| compound | symmetry | theory | R(450 nm) [%] | R(550 nm) [%] | R(633 nm) [%] | R(650 nm) [%] |
|---|---|---|---|---|---|---|
| Sc2InP | R-3m | r2SCAN | 46 | 46 | 45 | 45 |